Calculated properties

* polar Pca2₁ Hf$_{0.5}$Zr$_{0.5}$O$_2$ with cation-site fractions of 12.5% Al and 6.25% Mo, no applied stress, random alloy modelled by one Hf$_{13}$Zr$_{13}$Al$_4$Mo$_2$O$_{64}$ SQS, single-domain, axis convention: 1 the longest axis, 3 parallel to P on the fluorite-referenced branch: r²SCAN+rVV10 (remark: not checked against measurements) piezoelectric constant d33,f of a clamped film (along c) -6.12 pm/V